Calculated properties

| crystal | symmetry | system | functional | remark | computed bandgap energy [eV] | expt. |
|---|---|---|---|---|---|---|
| Cs5AuCl4 (cesium gold chloride) | I4/mmm | - | HSE | - | 3.1 | - |
| AlAuGa2Ir2Ti3 | Amm2 | - | SOGGA11 | - | 0.0 | - |
| FeAuBi3 intermetallic | P21/m | - | r²SCAN | - | 0.0 | - |
| SrWO4 | I41/a | on the lattice of BaWO4 | HLE17 | - | 4.6 | - |
| BeCdSeTe | Pmm2 | - | DD-r2SCANH | - | 2.2 | - |
| Pb3ZnS4 (lead zinc sulfide) | P4/mmm | - | optB88-vdW | - | 0.3 | - |
| Rh5Al intermetallic | P4/mmm | - | GGA-PBEsol | - | 0.0 | - |
| B2Nb4OSn | P-6m2 | - | HSE | - | 0.0 | - |
| ScInS2 | R-3m | -1% biaxial strain in the (0001) plane | SCAN0 | - | 1.7 | - |
| Al2As4BGa | P3m1 | - | HSE | - | 0.7 | - |
| BaAu2SnO2Se2 | C2 | - | HSE | - | 2.5 | - |
| chalcopyrite zinc germanium diarsenide | - | ε_[100] = -2%, uniaxial | DD-r2SCANH | - | 0.9 | unstrained ZnGeAs2 (chalcopyrite, I-42d): band gap 1.15 eV (300 K) |
| ordered chalcopyrite zinc tin diphosphide | - | ε_[110] = -3%, uniaxial | HISS+SOC | - | 1.9 | unstrained ZnSnP2 (I-42d): band gap 1.66 eV (298 K, direct) |
| ordered AlAs0.2Sb0.8 | R3m | - | SG4 | - | 0.4 | - |
| RbCsMgCl4 (rubidium cesium magnesium chloride) | I4mm | - | HSE | - | 6.2 | - |
| Y2RhCdAl4 intermetallic | Amm2 | - | HSE | - | 0.0 | - |
| 1T-hafnium(IV) sulfide | - | ε_[1-100] = +3%, uniaxial | QSGW | - | 2.3 | unstrained HfS2 (P-3m1): band gap 1.9 eV |
| Hf3P4 | I-43d | - | r²SCAN | - | 0.0 | - |
| SiSnGe2O8 | Imm2 | - | GGA-PBEsol | - | 1.8 | - |
| BaCu2Al3 intermetallic | P6/mmm | - | HSE | - | 0.0 | - |
| AlAs4BGaIn | Pm | - | HSE | - | 0.9 | - |
| La2RuCuC (lanthanum ruthenium copper carbide) | P4/mmm | - | optB88-vdW | - | 0.0 | - |
| Cs2TlGaSe6 (cesium thallium gallium selenide) | Cm | - | HISS | - | 1.0 | - |
| FrInO2 (francium indium oxide) | I-42d | +2% [100] uniaxial strain, lateral dimensions fixed | HSE | - | 3.0 | - |
| In2O3 (diindium trioxide) | P63/mmc | P = 4 GPa | LC-ωPBE+SOC | - | 7.7 | In2O3 (Ia-3) at ambient pressure: band gap 2.6 eV (298 K, indirect) |
| PMCA copper zinc tin sulphide | - | under biaxial strain of -3.6% in the (001) plane, other dimensions fixed | GGA-PBEsol | - | 0.0 | - |
| ordered Sn0.6Si0.4 | R-3m | - | GGA-PBEsol | - | 0.0 | - |
| VSbO5 | P4/nmm | - | r2SCAN+D3(BJ) | doubtful: two programs disagree under rVV10 | 1.9 | - |
| Sr2Mg2SiGe | Pmc21 | - | revM06 | - | 1.5 | - |
| BrN3Sr | P21/m | - | DD-r2SCANH | - | 6.6 | - |
| GaInOSe2 | Cc | - | DSH | - | 3.1 | - |
| PbCd5S6 (lead cadmium sulfide) | R3 | - | PBEsol+D3(BJ) | - | 1.0 | - |